Within PET-OMAD-S (machine-learned potential), Nb<sub>2</sub>S<sub>3</sub>Se (P-6m2) (P-6m2-type order, 15% pairs of dissimilar atoms) (remark: doubtful: it includes the strain energy of another functional's geometry) is found to have a formation energy of -1.1 eV per atom.
rock-salt LiCl (Fm-3m) (+2% (001) biaxial strain) was studied in DFT-r2SCAN, where its lowest optical phonon at the zone centre (negative if imaginary) equals 144.8 cm⁻¹, its mean electronic relative permittivity equals 2.794, its long-wavelength refractive index (mean over directions) equals 1.672 and its birefringence (extraordinary less ordinary index) equals -0.005. As measured, unstrained LiCl (Fm-3m) has a refractive index of 1.662 (at 589 nm, 298 K). As measured, unstrained LiCl (rocksalt, Fm-3m) has an electronic permittivity of 2.7 (long-wavelength electronic).
Within HSE06@PBE, PbLaAlO<sub>4</sub> (I4mm) is found to have a calculated band gap of 3.3 eV.
HfZrTi<sub>2</sub>O<sub>8</sub> (Cm) (+2.25% shear, axes [010] and [100]) was studied in GLLB-SC (remark: doubtful), where its mean electron effective mass equals 2.88 electron masses.
Within DFT (LDA), Heusler Co<sub>2</sub>FeIn (Fm-3m) is found to have a mean Fermi velocity of 4.916 10⁵ m/s and a largest spin moment on one atom of 2.914 μB.
Within GFN1-xTB (tight binding), wurtzite InN (P63mc) (+0.5% biaxial strain in the (11-20) plane) is found to have a lowest optical phonon at the zone centre (negative if imaginary) of 68.11 cm⁻¹.
BaZrAu<sub>4</sub>Al<sub>4</sub> (P4mm) was studied in DFT (LDA), where its density of states within about 0.2 eV of the Fermi level equals 0.516 states/eV per atom.
Within DFT-PBE, Sr<sub>3</sub>MgNb<sub>2</sub>O<sub>9</sub> (P-3m1) (remark: without LO-TO splitting) is found to have a highest zone-center phonon frequency of 815 cm⁻¹.